- Ti2CrIr in P4/mmm, 193Ir Mössbauer spectrum: DFT-r2SCAN isomer shift against Ir metal (Ir) 1.78 mm/s